Calculated properties

In2GaAl2BAs6 (No. 8)
functional: SOGGA11
ΔH_f: -0.2 eV/atom

In6P2As3Sb (P2/m)
functional: GGA-PBEsol
density of states within about 0.4 eV of the Fermi energy: 0.465 states/eV per atom
G_VRH: 30.76 GPa
isotropic Young's modulus in the Voigt–Reuss–Hill (VRH) scheme: 80.66 GPa
ν (Hill average): 0.311
polycrystalline P-wave velocity: 4.092 km/s
transverse acoustic velocity v_T in polycrystalline form: 2.142 km/s